Computed values

gaseous Pt(PF3)2⁺, doublet, cation of: bis(trifluorophosphine)platinum by ωB97X-D3(BJ) → Pt–P distance (center to ligand) 2.292 Å, phosphorus–platinum–phosphorus angle 180 degrees